Within r2SCAN+rVV10, Pd2Se3 (space group Pbcn) is found to have a current spin polarization P (majority minus minority) of 0.00 %, an rms Fermi velocity of 3.98 10⁵ m/s, a lowest intraband plasma frequency over all polarization directions of 3.01 eV, a ρλ product of 19.8 10⁻¹⁶ Ω m², a product of bulk resistivity and mean free path along the most favourable axis of 17.4 10⁻¹⁶ Ω m² and a ρ0λ along the worst transport axis of 21.6 10⁻¹⁶ Ω m².
Within DFT-HSE06, Li3 S3 Tm1 (space group R-3, No. 148) is found to have a V/N of 19 A^3/atom.
The (211) facet of Heusler ErCu2In was studied in DFT-PBEsol, where its work function Φ equals 3.8 eV.
Within the free ion's multiplets, PrMgGa3 (space group Cmcm) is found to have an effective magnetic moment of the free f ion at 300 K of 3.6 μ_B.
LiMnHfSe4 (space group Imma) was studied in Boltzmann equation in r2SCAN (remark: without scattering by spins), where its κL,max/κL,min (r2SCAN, 300 K) equals 2.08, its minimum over directions of the r2SCAN lattice thermal conductivity (LTC) at 300 K equals 1.04 W/m·K and its Tr(κL)/3 at 300 K from DFT (r2SCAN) and the Boltzmann transport equation equals 1.56 W/m·K.
C5 Nb5 Ti1 (space group Cm, No. 8) was studied in DFT-r2SCAN, where its density equals 7.18 g/cm³, its E_compound − E_competing phases equals -23 meV per atom, its cohesive energy Ec equals 7.58 eV/atom and its D(EF) equals 0.30 per eV per atom.
Sc3CrO6 (space group R-3) was studied in DFT-HSE06, where its theoretical energy band gap equals 5.0 eV.
Ag2 Ca1 Mg4 (space group I4/mmm, No. 139) was studied in DFT-r2SCAN, where its density equals 3.86 g/cm³, its E_compound − E_competing phases equals 110 meV per atom, its cohesive energy Ec equals 2.18 eV/atom and its D(EF) equals 0.41 per eV per atom.
Au1 La4 Te3 (space group Cmmm, No. 65) was studied in DFT-r2SCAN, where its formation energy per atom equals -1.6 eV/atom.
Within DFT-r2SCAN, Be13 Sr1 (space group Fm-3c, No. 226) is found to have a magnetization M of 0.0 μ_B/atom.
Within rev-vdW-DF2, Cu1 P1 S1 (space group Pnma, No. 62) is found to have a theoretical energy band gap of 0.0 eV.
Within DFT-r2SCAN, the (01-18) facet of N3 Y2 Zr2 (space group R-3m, No. 166) is found to have a surface energy γ of 1.1 J m-2.
Within Ziman's formula (on r2SCAN's electron-phonon coupling, with PBEsol's spin-orbit correction), Hf4TiN5 (space group R-3m) is found to have a d ln ρe-ph/dT at T = 300 K (r2SCAN, SOC-corrected where applicable) of 0.405 % per K.
N2 Sc2 Zr1 (space group Immm, No. 71) was studied in DFT-r2SCAN, where its 300 K resistivity of 8-nm-wide square nanowires from r2SCAN, corrected for spin-orbit interaction where applicable equals 28.5 micro-ohm cm, its electron Drude lifetime τD at T = 300 K from r2SCAN, with spin–orbit correction if any equals 10.6 fs, its Ziman resistivity ρe-ph at T = 77 K equals 2.05 micro-ohm cm, its plasma frequency (r2SCAN, with any SOC correction) equals 4.09 eV, its d ln ρe-ph/dT at T = 300 K (r2SCAN, SOC-corrected where applicable) equals 0.447 % per K and its resistivity along the most resistive direction divided by that along the least resistive (r²SCAN, any spin-orbit correction included) equals 3.77.
Within DFT-r2SCAN, Ga4 La1 Mg2 (space group Immm, No. 71) is found to have a phonon-limited resistivity at 300 K along the most conductive direction (r2SCAN, with any spin-orbit correction) of 24.19 micro-ohm cm.
Within DFT-r2SCAN, defect chalcopyrite CdGa2S4 is found to have a density of 3.95 g/cm³, an E_compound − E_competing phases of -30 meV per atom and a cohesive energy Ec of 3.48 eV/atom. In the lab, it shows a density of 4.03 g/cm³ (defect chalcopyrite).